Calculated properties

tetragonal Mg2Rh2Al (I4/mmm, tetragonal), (001) slab by r²SCAN (remark: on (001), nearest to Mg) => barrier to splitting gaseous H2 in r2SCAN 0.92 eV, transition-state energy for splitting H2 in r2SCAN 0.92 eV
trigonal ThAlSi2 (P-3m1, trigonal), (0001) slab by r²SCAN => barrier to splitting gaseous H2 in r2SCAN 0.92 eV, transition-state energy for splitting H2 in r2SCAN 0.92 eV, energy of H2's fragments side by side in r2SCAN 0.31 eV
orthorhombic CaMgSi (Pnma, orthorhombic), (100) slab by r²SCAN => barrier to splitting gaseous H2 in r2SCAN 0.18 eV, barrier to splitting adsorbed H2 in r2SCAN 0.26 eV, transition-state energy for splitting H2 in r2SCAN 0.18 eV, adsorption energy of whole H2 in r2SCAN -0.08 eV, energy of H2's fragments side by side in r2SCAN -0.32 eV
tetragonal Ti5N4 (I4/mmm, tetragonal), (001) slab by r²SCAN (remark: on (001), nearest to N and Ti) => barrier to splitting gaseous H2 in r2SCAN 0.85 eV, barrier to splitting adsorbed H2 in r2SCAN 0.96 eV, transition-state energy for splitting H2 in r2SCAN 0.85 eV, energy of H2's fragments side by side in r2SCAN 0.83 eV
tetragonal ZrNi2Si2 (I4/mmm, tetragonal), (103) slab by r²SCAN (remark: on (103), with the saddle 0.10 eV below the gas) => barrier to splitting gaseous H2 in r2SCAN 0.00 eV
PdAg2S (Cmcm), (110) surface by r²SCAN (remark: on (110), nearest to Ag and Pd) => barrier to splitting gaseous H2 in r2SCAN 1.02 eV, transition-state energy for splitting H2 in r2SCAN 1.02 eV, energy of H2's fragments side by side in r2SCAN 0.39 eV
orthorhombic RhGeAs (Pmn21, orthorhombic), (110) slab by r²SCAN => barrier to splitting gaseous H2 in r2SCAN 0.00 eV, barrier to splitting adsorbed H2 in r2SCAN 0.09 eV, transition-state energy for splitting H2 in r2SCAN -0.24 eV, adsorption energy of whole H2 in r2SCAN -0.34 eV, energy of H2's fragments side by side in r2SCAN -0.29 eV